Formula; Space group; Case; Method; Remark; Result
molybdenum (Mo); Im-3m; interstitial O paired with Mn substituting for Mo, 108-site supercell, 1.88 Å apart, sharing no host neighbours, O beside 5 Mo; r2SCAN; "the functionals find different magnetic states; this functional magnetizes the host in some of these cells, perhaps spuriously"; "magnetic moment on the Mn atom 3.27 μ_B; magnetic moment on the O atom 0.02 μ_B"
gas-phase TaH3I2···AlH3 adduct formed prior to ligand exchange to TaH4I and AlH2I; -; singlet; ωB97X-D3(BJ); -; "Mayer bond order for the additional inter-reactant H-Al bond 0.51; Hirshfeld partial charge summed over the first reactant's atoms -0.23 e"
α-cristobalite SiO2(101) with 4.9 single silanols per nm²; -; "reaction O-Mg(C5H5)* + O3 → O-Mg(C5H5O3)* (oxidant's insertion; following O-H* + MgCp2 → O-Mg(C5H5)* + CpH; the grafted Mg is bonded to one O and one OH of the surface), 1.63 nm² cell"; RPBE//r2SCAN+rVV10; not checked against measurements; "pre-reaction adsorption energy, negative when bound 0.01 eV; E(product, best site found) − E(separated reactants) -0.38 eV"
Rh(acac)3* ⟶ Rh(CH3C(O)CHC(CH2)O)(acac)2* + H* over Rh(211) at a precoverage of 11.2 B nm⁻²; -; 1.78 nm² cell, acac: acetylacetonate; optB88-vdW//rev-vdW-DF2; "the same calculation in rev-vdW-DF2 missed its lab check on clean surfaces' barriers; the surface itself rearranges"; energy barrier for the surface reaction from the adsorbed initial state 0.83 eV
monoclinic (P21/c) HfO2 with La on 6.25% of the cation sites and Ta on 6.25% of the cation sites; -; clamped to the polar phase's (001) plane at -2% biaxial strain, in its own lowest orientation, one quasi-random Hf28La2Ta2O64 cell; r2SCAN+rVV10; -; "effective number of nearest neighbors of La 6.5; average bond length of La 2.323 Å; average bond length of Hf 2.109 Å; average bond length of Ta 2.024 Å"
monoclinic HfO2; P21/c; C on O's site next to Y on Hf's site, charge 0, spin 1/2, on the O site with 3 Hf at a mean 2.08 Å, about C1 symmetry, nucleus: O with 3 Hf at 2.06 to 2.09 Å, 2.76 Å from the atom with the most spin; HSE06; -; p-orbital spin population in the atom's PAW sphere 0.021 electrons
Al2O3-covered Al0.25Ga0.75N(0001); -; "Al atom (bonded to 1 O at 1.81 Å and 3 N at 1.89 to 1.91 Å; bonded to the added O; 1.7 Å into the Al0.25Ga0.75N from the interface at the N face (000-1) of Al0.25Ga0.75N) at an N dangling bond (backed by two Ga and one Al) with O in place of the N (charge 0; 1.2 Å into the Al0.25Ga0.75N from the interface at the N face (000-1) of Al0.25Ga0.75N) in a stack"; PBEsol ΔSCF on HSE06 geometries; "atoms' shifts narrowly missed their lab check; one small model of the interface; the glass has partly ordered; the frozen core made Al's shifts 12% off in test molecules"; "defect-induced shift in the Al 2p binding energy of the same atom 0.23 eV; Al 2p chemical shift due to initial-state effects, relative to the same atom in the defect-free system 0.18 eV; Al 2p chemical shift due to final-state effects, relative to the same atom in the defect-free system 0.05 eV"
CF2 adsorbed on bare Ge(111), with adatoms and rest atoms (2×2); -; coverage 0.60 per nm², reacted: its C on 2 Ge, inserted into a surface bond, and in the surface 1 Ge-Ge bond opened; RPBE-D3//r2SCAN+rVV10; "the same calculation in r2SCAN+rVV10 missed its lab check; other products may be lower"; E_ads for reactive adsorption from the gas phase (negative if exothermic) -1.84 eV
bare Ru(0001); -; band of the symmetric Ru-C stretch of CH3 bonded to three Ru (one mode per cell) at the reacting site after the step InMe3 → InMe2* + Me*, 1.0 nm² cell; rev-vdW-DF2; the product may have lower forms; average length of the stretching bonds 2.291 Å
ScF3 (100) facet at its site of sixfold coordination; -; ligand transfer F* + HCl → Cl* + HF, which hands Cl to a top Sc atom (originally bonded to 6 F), 1.62 nm² cell; RPBE//r2SCAN+rVV10; "r2SCAN+rVV10 missed its lab check on barriers; a barrierless path may exist; a higher saddle may lie on the way; a lower path may exist; a more strongly bound state lies off this path"; overall energy barrier, desorption included (largest energy rise from any state to any later state) 0.74 eV
the reaction Ni(C2H5)Cl* → NiCl* + C2H5* on Al-terminated Ni2Al3(10-11); -; -; RPBE//rev-vdW-DF2; this method puts whole depositions too far uphill; reaction energy at infinite separation of the adsorbed species -0.44 eV
Sc,H-codoped polar orthorhombic ZrO2 (Pca2₁) with Sc on 3.12% of cation sites and H on 1.56% of anion sites; -; stress-free, one quasi-random Zr31ScO63H cell, uniform polarization reversal through the tetragonal structure; r2SCAN+rVV10; "this method missed its lab check; real films switch at far lower fields"; "intrinsic coercive field for forward switching, from the steepest slope of the energy path 10.7 MV/cm; intrinsic coercive field from the maximum slope of the switching path, backward 10.2 MV/cm"
(CH3)2NNH2/Ir(111) with 3.1 acac nm⁻² preadsorbed; -; 1.61 nm² cell, acac: acetylacetonate; optB88-vdW//rev-vdW-DF2; "the same calculation in rev-vdW-DF2 missed its lab check on clean surfaces; the layer has a lower arrangement that the search missed; the search may have missed a lower arrangement of the layer"; binding energy to the surface (negative if bound) -0.56 eV
clean (0001) surface of β-Si3N4; -; "C atom (in C5HF6O2; bonded to H and 2 C, and to Si of the surface) of reacted hexafluoroacetylacetone (enol) (split into C5HF6O2 (on N and Si) and H (on N)), coverage 0.67 per nm²"; r2SCAN on r2SCAN+rVV10 geometries; "the surface is metastable, as it has a lower form; other products may be lower"; "ground-state q_Bader(C) -0.68 e; Q_Bader of C (final state, incl. core-hole charge) -1.24 e; Bader electrons gained by the adsorbate upon core-hole creation (overestimates the charge transfer) 0.46"
a shorted capacitor of monoclinic (P21/c) Hf0.5Zr0.5O2 (001) between Ta-ended TaN(111) electrodes; -; 8 cation planes thick, ordered alloy, clamped to the polar phase's lattice, twofold axis a along the polar phase's long axis, rock-salt TaN strained to fit the film, abrupt single-domain model; PBEsol on r2SCAN+rVV10 geometries; "not checked against measurements; an electrode reconstructed in the reference capacitor"; E − E_polar for the same capacitor stack -41 meV per formula unit
one Cl guest atom on free-standing monolayer h-BN containing a four-atom pore (one N site and its three neighbours) with 6 rim O substituents; -; -; r2SCAN+rVV10; "not checked against measurements; roughly relaxed, and needn't be a minimum or a saddle"; energy at the narrowest point of the widest pore, relative to the free atom 0.90 eV
beta-Ga2O3; C2/m; interstitial H next to interstitial O, net spin 0 μB at charge +1 and 1 μB at charge 0; HISS; "a lower electronic state was found; one charge is never the lowest (negative U); such values missed their lab check"; lattice relaxation energy in charge state +1, starting from the relaxed structure of charge state 0 3.84 eV
Fe at the Cu(111)/bcc Ta(110) coincidence interface; -; one solute atom per 0.78 nm², matched at 14:10 surface cells, rotated by 10.2°, Ta strained by 3.1% and -2.7%; r2SCAN; "this method missed its lab check; an idealized interface, with no sites tried inside the Ta; the conductor would break within itself first"; "Rice-Wang change in work of separation per solute atom, solute on the Ta fracture surface (negative if embrittling) 0.18 eV; W_sep(segregated) − W_sep(clean), solute on the Ta free surface 0.04 J/m2"
HfSSe (Se-Hf-S from the bottom) on GaSe bilayer in AbbA CaB stacking; -; sites lettered from the bottom, anions in capitals, strained to a common lattice; r2SCAN+rVV10; not checked against measurements; "stacking energy relative to AbbA BcA 10.70 meV per unit cell; d_int (distance between the layers' facing atomic planes) 3.286 Å; potential step (top vacuum minus bottom vacuum) 88.9 mV; interlayer shear mode of rigid layers 11.3 1/cm; ω_LBM (rigid layers) 25.6 1/cm; interlayer charge transfer (electrons moved from the lower to the upper layer) -0.53 ×10¹² cm⁻²"
aqueous conversion of [Mo(OH)4(H2O)2] and H4SiO4 into [Mo(H3SiO4)(OH)3(H2O)] with elimination of 2 H2O; -; ligand, in any protonation state: silicate; r2SCAN-D4/SMD//B3LYP-D4 with no outer waters; not checked against measurements, and ωB97M-V/SMD's mean absolute error on binding constants is 9.3 log units; log K at 25 °C 3.5
a-InGaZnO4 obtained at a quenching rate of 270 K ps⁻¹; -; O atom (neighbours Ga at 1.89 Å (which has 4 O), Zn at 1.99 Å (4 O), Zn at 2.02 Å (4 O), Ga at 2.08 Å (5 O)), defect-free, quenched sample 8, 1 eV broadening, energy scale calibrated to ZnO's measured peak; r2SCAN with half a core hole; "such values missed their lab check; a learned potential made the glass"; "O K-edge absorption threshold (taken at a cross-section of 0.25 Mb) 532.57 eV; O K-edge XAS intensity-weighted average energy (IWAE, 528–548 eV) 539.33 eV; energy of the 1st of 3 peaks in the oxygen K-edge X-ray absorption spectrum 534.9 eV; O K-edge XAS peak position (peak 2 of 3) 538.8 eV; O K-edge absorption peak energy (3rd of 3 peaks) 540.7 eV"
TiTaN2; I4_1/amd; diffusion of interstitial Ge, an ordered alloy; RPBE on r2SCAN geometries; not checked against measurements; "barrier to long-range 3D migration 1.90 eV; formation energy of the highest transition state for Ge migration, referenced to bulk Ge 10.69 eV; energy of the true interstitial relative to the lowest-energy configuration, in which it occupies a host site 1.20 eV; Em for the direct interstitial mechanism, solute never residing on a host site 1.05 eV"
Si(100)-(2×1) with two F atoms per dimer, one at each end; -; "F atom (in CF2; bonded to C; one of 2 alike) of reacted CF2 (inserted into a surface Si-Si bond), coverage 0.85 per nm²"; r2SCAN ΔSCF on r2SCAN+rVV10 geometries; other products may be lower; F 1s core-level binding energy (CLBE, from the surface's pre-adsorption vacuum level, aligned to one measured peak) 692.12 eV
bare cubic TaN(100), distorted; -; Cl atom (bonded to W) of intact adsorbed WCl5, coverage 0.65 per nm²; RPBE ΔSCF on r2SCAN+rVV10 geometries; "not checked against measurements; the thin slab distorts; the surface is metastable, as it has a lower form; the slab is probably too thin, so it may be 0.4 eV off"; Cl 2p3/2 binding energy shift relative to Cl bonded to H in gas-phase HCl (work function of the adsorbate-free surface added) -6.46 eV